First-principles data

Crystal, System, Functional, Remark, Quadrupole coupling C_Q of ¹⁷O [MHz], Field-gradient asymmetry η
low-density non-crystalline InGaZnO4 (mass density 4.75 g/cm³), "O atom (bonded to 1 In, 1 Ga and 1 Zn; to 2 In, 1 Ga and 1 Zn without the defect; 2.37 Å from the defect) at interstitial H (charge -1; as a hydroxyl; nearest metals In at 2.5 Å, Zn at 2.5 Å, In at 2.8 Å, Ga at 2.9 Å and In at 3.0 Å)", r2SCAN meta-GGA, "such values missed their lab check; a learned potential made the glass; metals trap two of the electrons, and in HSE06 such forms are almost never as stable as charge +1", 5.15, 0.42